Calculated properties

According to B2GP-PLYP-D3(BJ)//ωB97X-D3(BJ), bond scission in a free Y(OH) molecule yielding Y and OH (remark: not checked against measurements; an atom's spin-orbit lowering may be too small) has a BDE(0 K) of 5.67 eV.
At the ωB97M-V//ωB97X-D3(BJ) level, the gas-phase dissociation In(Me-amd) → In + Me-amd (Me-amd: N,N'-dimethylacetamidinato) (remark: not checked against measurements) shows a BDE(0 K) of 3.21 eV.
At the PBE0-D3(BJ)//ωB97X-D3(BJ) level, the gas-phase dissociation Ir(C5Me5)(CO)2 → Ir(CO)2 + C5Me5 (remark: not checked against measurements) shows a BDE(0 K) of 4.14 eV.
According to CCSD(T)//ωB97X-D3(BJ), bond scission in a free Co(O2CH) molecule yielding Co and O2CH (remark: not checked against measurements) has a BDE(0 K) of 4.29 eV.
At the ωB97M-V//ωB97X-D3(BJ) level, the vapor-phase elimination of atomic I from SnBr3I to give SnBr3 (remark: not checked against measurements) shows a BDE(0 K) of 2.27 eV.
According to CCSD(T)//ωB97X-D3(BJ), the vapor-phase elimination of atomic F from SOF4 to give SOF3 (remark: not checked against measurements) has a BDE(0 K) of 3.78 eV.
At the B2GP-PLYP-D3(BJ)//ωB97X-D3(BJ) level, the vapor-phase elimination of atomic Br from SnFBr to give SnF (remark: not checked against measurements) shows a BDE(0 K) of 3.49 eV.
At the ωB97M-V//ωB97X-D3(BJ) level, the gas-phase dissociation CF3OCHF2 → CF3OCF2 + H (parent molecule: difluoromethyl trifluoromethyl ether) (remark: not checked against measurements) shows a BDE(0 K) of 4.46 eV.
At the ωB97M-V//ωB97X-D3(BJ) level, the gas-phase dissociation SiH3(dmp) → SiH3 + dmp (dmp: 3-dimethylaminopropyl) (remark: not checked against measurements) shows a BDE(0 K) of 3.72 eV.
According to B2GP-PLYP-D3(BJ)//ωB97X-D3(BJ), the vapor-phase elimination of atomic Br from GeOBr to give GeO (remark: not checked against measurements) has a BDE(0 K) of 0.65 eV.
At the r²SCAN-D4//ωB97X-D3(BJ) level, the gas-phase dissociation TiMeCl3 → TiMeCl2 + Cl (remark: not checked against measurements) shows a BDE(0 K) of 4.48 eV.
At the B2GP-PLYP-D3(BJ)//ωB97X-D3(BJ) level, the gas-phase dissociation AlBr3(NCMe) → AlBr3 + MeCN (NCMe: acetonitrile) (remark: not checked against measurements) shows a BDE(0 K) of 1.22 eV.